Computed values

According to DFT-r2SCAN, YSc4N5 in I4/m has an E<sub>form</sub> of -2.11 eV/atom.

At the DFT (LDA) level, MnSi in P6<sub>3</sub>/mmc, no. 194 (started as NiAs type) shows an E<sub>form</sub> of -0.43 eV/atom. In the lab, MnSi (P213) shows a formation enthalpy of -14.48 kcal/mol (298 K).

According to SCAN, HfZrTiSe6 in P3m1 (remark: doubtful: it includes the strain energy of another functional's geometry) has an E<sub>form</sub> of -1.03 eV/atom.

At the PBE+D3 level, Li<sub>2</sub>Ag<sub>2</sub>SeTe in P4mm, no. 99 shows an E<sub>form</sub> of -0.59 eV/atom.